Crystal	Symmetry	Functional	Remark	Energy of mixing from Sc2PdZn and Sc2NiZn in the P4/mmm structure [meV/atom]
Sc6NiPd2Zn3	Cmmm, no. 65	LDA (VWN)	doubtful: it includes the strain energy of another functional's geometry	6.716